Computed values

BaNi2(PO4)2 (space group R-3) was studied in r2SCAN+U, where its Δa/a0 in percent at a ΔV/V0 of 1% equals 0.13 and its percentage lattice strain Δc/c at 1% volume dilatation equals 0.75.
YCrTeO₆ (space group P-31c) was studied in r2SCAN+U, where its Δa/a0 in percent at a ΔV/V0 of 1% equals 0.23 and its percentage lattice strain Δc/c at 1% volume dilatation equals 0.54.
Within r²SCAN, M-Nb2O5 (space group I4/mmm) is found to have a Δa/a0 in percent at a ΔV/V0 of 1% of 0.37 and a percentage lattice strain Δc/c at 1% volume dilatation of 0.26.
Within r²SCAN, LaAlSi2 (space group P-3m1) is found to have a Δa/a0 in percent at a ΔV/V0 of 1% of 0.32 and a percentage lattice strain Δc/c at 1% volume dilatation of 0.36.
Within r²SCAN, ilmenite cadmium metatitanate is found to have a Δa/a0 in percent at a ΔV/V0 of 1% of 0.25 and a percentage lattice strain Δc/c at 1% volume dilatation of 0.51.
Within r²SCAN, vanadium monoarsenide (space group Cmcm) is found to have a Δa/a0 in percent at a ΔV/V0 of 1% of 0.38, a percent change in lattice parameter b per 1% change in volume of 0.54 and a percentage lattice strain Δc/c at 1% volume dilatation of 0.08.
Within r²SCAN, LaNi₂P₂ (space group I4/mmm) is found to have a Δa/a0 in percent at a ΔV/V0 of 1% of 0.09 and a percentage lattice strain Δc/c at 1% volume dilatation of 0.82.
Ti4N3 (space group Cmmm) was studied in r²SCAN, where its Δa/a0 in percent at a ΔV/V0 of 1% equals 0.38, its percent change in lattice parameter b per 1% change in volume equals 0.29 and its percentage lattice strain Δc/c at 1% volume dilatation equals 0.34.
Within r²SCAN, YbCuBi (space group P6₃mc) is found to have a Δa/a0 in percent at a ΔV/V0 of 1% of 0.20 and a percentage lattice strain Δc/c at 1% volume dilatation of 0.59.
Within r²SCAN, chromium aluminium carbide (space group R3m) is found to have a Δa/a0 in percent at a ΔV/V0 of 1% of 0.34 and a percentage lattice strain Δc/c at 1% volume dilatation of 0.31.
6R-TaSe2 (space group R3m) was studied in r2SCAN+rVV10, where its Δa/a0 in percent at a ΔV/V0 of 1% equals 0.14 and its percentage lattice strain Δc/c at 1% volume dilatation equals 0.72.
Within r²SCAN, TaPt₃ (space group Pmmn) is found to have a Δa/a0 in percent at a ΔV/V0 of 1% of 0.33, a percent change in lattice parameter b per 1% change in volume of 0.34 and a percentage lattice strain Δc/c at 1% volume dilatation of 0.33.
Within r2SCAN+U, GeMoO4 (space group I41md) is found to have a Δa/a0 in percent at a ΔV/V0 of 1% of 0.40 and a percentage lattice strain Δc/c at 1% volume dilatation of 0.21.
Within r²SCAN, NbRhSi (space group Pnma) is found to have a Δa/a0 in percent at a ΔV/V0 of 1% of 0.35, a percent change in lattice parameter b per 1% change in volume of 0.35 and a percentage lattice strain Δc/c at 1% volume dilatation of 0.30.
Within r²SCAN, Dy3GaO6 (space group Cmc21) is found to have a Δa/a0 in percent at a ΔV/V0 of 1% of 0.35, a percent change in lattice parameter b per 1% change in volume of 0.39 and a percentage lattice strain Δc/c at 1% volume dilatation of 0.26.
Within r²SCAN, La₃CuO₆ (space group P2/m) is found to have a Δa/a0 in percent at a ΔV/V0 of 1% of 0.28, a percent change in lattice parameter b per 1% change in volume of 0.27 and a percentage lattice strain Δc/c at 1% volume dilatation of 0.40.
SbSiTe₃ (space group R-3) was studied in r2SCAN+rVV10, where its Δa/a0 in percent at a ΔV/V0 of 1% equals 0.15 and its percentage lattice strain Δc/c at 1% volume dilatation equals 0.70.
Within r2SCAN+rVV10, YPO₄·2H₂O (space group C2/c) is found to have a Δa/a0 in percent at a ΔV/V0 of 1% of 0.25, a percent change in lattice parameter b per 1% change in volume of 0.23 and a percentage lattice strain Δc/c at 1% volume dilatation of 0.30.
Within r²SCAN, zirconium(IV) molybdate (space group C2/c) is found to have a Δa/a0 in percent at a ΔV/V0 of 1% of -0.03, a percent change in lattice parameter b per 1% change in volume of 0.74 and a percentage lattice strain Δc/c at 1% volume dilatation of 0.32.
Ca3AlN3 (space group P21/c) was studied in r²SCAN, where its Δa/a0 in percent at a ΔV/V0 of 1% equals 0.29, its percent change in lattice parameter b per 1% change in volume equals 0.37 and its percentage lattice strain Δc/c at 1% volume dilatation equals 0.34.
Within r2SCAN+rVV10, lead(II) metavanadate (space group C2/m) is found to have a Δa/a0 in percent at a ΔV/V0 of 1% of 0.43, a percent change in lattice parameter b per 1% change in volume of 0.05 and a percentage lattice strain Δc/c at 1% volume dilatation of 0.29.
Within r2SCAN+U, Ta₂VO₆ (space group P-31m) is found to have a Δa/a0 in percent at a ΔV/V0 of 1% of 0.16 and a percentage lattice strain Δc/c at 1% volume dilatation of 0.69.
Within r²SCAN, Nd₂Cu₂Cd (space group Cmmm) is found to have a Δa/a0 in percent at a ΔV/V0 of 1% of 0.10, a percent change in lattice parameter b per 1% change in volume of 0.34 and a percentage lattice strain Δc/c at 1% volume dilatation of 0.56.
Within r²SCAN, KRh₂As₂ (space group I4/mmm) is found to have a Δa/a0 in percent at a ΔV/V0 of 1% of 0.15 and a percentage lattice strain Δc/c at 1% volume dilatation of 0.71.
Within r²SCAN, HfS (space group I41md) is found to have a Δa/a0 in percent at a ΔV/V0 of 1% of 0.31 and a percentage lattice strain Δc/c at 1% volume dilatation of 0.37.
vanadium(II) selenide (space group P6₃/mmc) was studied in r²SCAN, where its Δa/a0 in percent at a ΔV/V0 of 1% equals 0.37 and its percentage lattice strain Δc/c at 1% volume dilatation equals 0.26.
Within r2SCAN+U, iron(II) diphosphate (space group P-1) is found to have a Δa/a0 in percent at a ΔV/V0 of 1% of 0.41, a percent change in lattice parameter b per 1% change in volume of -0.03 and a percentage lattice strain Δc/c at 1% volume dilatation of 0.71.
ordered Hg₀.₂₅Zn₀.₇₅Se (space group Pmn2₁) was studied in r2SCAN+rVV10, where its Δa/a0 in percent at a ΔV/V0 of 1% equals 0.36, its percent change in lattice parameter b per 1% change in volume equals 0.35 and its percentage lattice strain Δc/c at 1% volume dilatation equals 0.29.
Nb₃VS₆ (space group P6₃22) was studied in r²SCAN, where its Δa/a0 in percent at a ΔV/V0 of 1% equals 0.28 and its percentage lattice strain Δc/c at 1% volume dilatation equals 0.43.
HoTiSi (space group P4/nmm) was studied in r²SCAN, where its Δa/a0 in percent at a ΔV/V0 of 1% equals 0.33 and its percentage lattice strain Δc/c at 1% volume dilatation equals 0.34.
stannite Ag₂CdSnSe₄ was studied in r2SCAN+rVV10, where its Δa/a0 in percent at a ΔV/V0 of 1% equals 0.35 and its percentage lattice strain Δc/c at 1% volume dilatation equals 0.30.
orthorhombic yttrium orthochromite was studied in r2SCAN+U, where its Δa/a0 in percent at a ΔV/V0 of 1% equals 0.29, its percent change in lattice parameter b per 1% change in volume equals 0.35 and its percentage lattice strain Δc/c at 1% volume dilatation equals 0.35.